optB88-vdW on rev-vdW-DF2 geometries predicts that an ordered monolayer of the phosphonic acid C10H6F17O3P (R-PO(OH)2 → RPO3H* + H*, R = 1H,1H,2H,2H-perfluorodecyl, H* on a surface anion) on clean MgO(100) surface (3.25 × 10¹⁴ molecules/cm², 2 per cell) (remark: not checked against measurements) has a reaction energy per molecule relative to the uncoated surface and gas-phase molecules (negative = favorable) of -3.47 eV.

rev-vdW-DF2 gives an ordered monolayer of the phosphonic acid C8H19O3P (R-PO(OH)2 → RPO3H* + H*, R = octyl, H* on a surface anion) on rutile GeO₂, clean (110) surface (4.2 × 10¹⁴ molecules/cm², 3 per cell) (remark: not checked against measurements; sensitive to the slab's thickness; not every molecule is bonded to the surface; a proton has passed between the heads, so the equation gives their average form) a reaction energy per molecule relative to the uncoated surface and gas-phase molecules (negative = favorable) of -2.95 eV and a ΔE_rxn per unit area (vs uncoated surface + gas, negative if exothermic) of -12.4 eV/nm².

rev-vdW-DF2 gives an ordered monolayer of the silanetriol C4H12O3Si (O-H* + R-Si(OH)3 → O-Si(OH)2R* + H2O, R = butyl) on 4H-SiC(0001) slab whose top Si atoms each carry one OH (3.49 × 10¹⁴ molecules/cm², 2 per cell) (remark: not checked against measurements; on the hexagonally stacked one of this polytype's two terraces; the silanes aren't cross-linked) a reaction energy per molecule relative to the uncoated surface and gas-phase molecules (negative = favorable) of -0.69 eV and a ΔE_rxn per unit area (vs uncoated surface + gas, negative if exothermic) of -2.4 eV/nm².

BEEF-vdW on rev-vdW-DF2 geometries gives an ordered monolayer of the phosphonic acid C12H27O3P (R-PO(OH)2 → RPO3H* + H*, R = dodecyl, H* on a surface anion) on rutile SnO₂, clean (110) surface (3.11 × 10¹⁴ molecules/cm², 2 per cell) (remark: not checked against measurements; sensitive to the slab's thickness; a proton has passed between the heads, so the equation gives their average form) a reaction energy per molecule relative to the uncoated surface and gas-phase molecules (negative = favorable) of -3.48 eV.

rev-vdW-DF2 gives an ordered monolayer of the carboxylic acid C12H24O3 (R-COOH → RCOO* + H*, R = 11-hydroxyundecyl, H* on a surface anion) on clean AlN(10-10) surface (2.59 × 10¹⁴ molecules/cm², 2 per cell) (remark: not checked against measurements) a reaction energy per molecule relative to the uncoated surface and gas-phase molecules (negative = favorable) of -5.40 eV and a ΔE_rxn per unit area (vs uncoated surface + gas, negative if exothermic) of -14.0 eV/nm².

optB88-vdW on rev-vdW-DF2 geometries gives an ordered monolayer of the phosphonic acid C11H26NO3P (R-PO(OH)2 → RPO3H* + H*, R = 11-aminoundecyl, H* on a surface anion) on bare (001)-oriented monoclinic WO₃ surface (3.69 × 10¹⁴ molecules/cm², 2 per cell) (remark: not checked against measurements; protons moved, so the layer isn't quite the equation's product) a reaction energy per molecule relative to the uncoated surface and gas-phase molecules (negative = favorable) of -3.36 eV.

rev-vdW-DF2 gives an ordered monolayer of the amine C10H6F17N (R-NH2 → RNH2*, R = 1H,1H,2H,2H-perfluorodecyl) on pristine (100) facet of Cu (3.16 × 10¹⁴ molecules/cm², 1 per cell) (remark: not checked against measurements) a reaction energy per molecule relative to the uncoated surface and gas-phase molecules (negative = favorable) of -1.43 eV, a ΔE_rxn per unit area (vs uncoated surface + gas, negative if exothermic) of -4.5 eV/nm² and a work function of the bare surface of 4.81 eV.

optB88-vdW on rev-vdW-DF2 geometries gives an ordered monolayer of the carboxylic acid C11H5F17O2 (R-COOH → RCOO* + ½ H2, R = 1H,1H,2H,2H-perfluorodecyl) on bare RuAl(110) (2.28 molecules per nm², 2 per cell) (remark: not checked against measurements; r2SCAN+rVV10's magnetism here may be an artefact) a reaction energy per molecule relative to the uncoated surface and gas-phase molecules (negative = favorable) of -2.46 eV.

optB88-vdW on rev-vdW-DF2 geometries predicts that an ordered monolayer of the amine C6H7N (R-NH2 → RNH2*, R = phenyl) on rutile TiO₂, clean (110) surface (2.61 × 10¹⁴ molecules/cm², 1 per cell) (remark: not checked against measurements; sensitive to the slab's thickness) has a reaction energy per molecule relative to the uncoated surface and gas-phase molecules (negative = favorable) of -1.80 eV.

BEEF-vdW on rev-vdW-DF2 geometries predicts that an ordered monolayer of the sulfonic acid C8H18O3S (R-SO3H → RSO3* + ½ H2, R = octyl) on clean TiN(100) surface (3.2 × 10¹⁴ molecules/cm², 2 per cell) (remark: not checked against measurements) has a reaction energy per molecule relative to the uncoated surface and gas-phase molecules (negative = favorable) of -2.88 eV and a work function of the bare surface of 3.15 eV.

r2SCAN+rVV10 on rev-vdW-DF2 geometries gives an ordered monolayer of the thiol C10H5F17S (R-SH → RS* + ½ H2, R = 1H,1H,2H,2H-perfluorodecyl) on pristine (0001) facet of Re (3.05 × 10¹⁴ molecules/cm², 1 per cell) (remark: not checked against measurements) a reaction energy per molecule relative to the uncoated surface and gas-phase molecules (negative = favorable) of -3.22 eV and a work function of the bare surface of 5.17 eV.

optB88-vdW on rev-vdW-DF2 geometries predicts that an ordered monolayer of the carboxylic acid C13H26O2 (R-COOH → RCOO* + ½ H2, R = dodecyl) on pristine (111) facet of Pt (4.28 × 10¹⁴ molecules/cm², 2 per cell) (remark: not checked against measurements) has a reaction energy per molecule relative to the uncoated surface and gas-phase molecules (negative = favorable) of -1.69 eV.

optB88-vdW on rev-vdW-DF2 geometries predicts that an ordered monolayer of the phosphonic acid C11H23O3P (R-PO(OH)2 → RPO3H* + ½ H2, R = undec-10-enyl) on pristine (110) facet of W (3.54 × 10¹⁴ molecules/cm², 1 per cell) (remark: not checked against measurements) has a reaction energy per molecule relative to the uncoated surface and gas-phase molecules (negative = favorable) of -3.95 eV.

BEEF-vdW on rev-vdW-DF2 geometries predicts that an ordered monolayer of the alcohol C8H18O (R-OH → RO* + H*, R = octyl, H* on a surface anion) on bare tetragonal SrTiO3(001), SrO-ended (3.3 molecules per nm², 1 per cell) (remark: not checked against measurements) has a reaction energy per molecule relative to the uncoated surface and gas-phase molecules (negative = favorable) of -1.60 eV.

optB88-vdW on rev-vdW-DF2 geometries gives an ordered monolayer of the alcohol C10H5F17O (R-OH → RO* + H*, R = 1H,1H,2H,2H-perfluorodecyl, H* on a surface anion) on bare monoclinic HfO2(001) (3.79 molecules per nm², 1 per cell) (remark: not checked against measurements; the surface may rebuild to a lower form) a reaction energy per molecule relative to the uncoated surface and gas-phase molecules (negative = favorable) of -3.25 eV.

rev-vdW-DF2 gives an ordered monolayer of the sulfonic acid C12H26O3S (R-SO3H → RSO3* + H*, R = dodecyl, H* on a surface anion) on pristine (0001) surface of hexagonal La₂O₃ (3.74 × 10¹⁴ molecules/cm², 2 per cell) (remark: not checked against measurements; includes a rearrangement of the surface) a reaction energy per molecule relative to the uncoated surface and gas-phase molecules (negative = favorable) of -3.71 eV and a ΔE_rxn per unit area (vs uncoated surface + gas, negative if exothermic) of -13.9 eV/nm².